hexagonal Ca<sub>3</sub>Ag<sub>3</sub>SbP<sub>2</sub> in P-6
functional: DFT-r2SCAN
E<sub>form</sub>: -0.82 eV per atom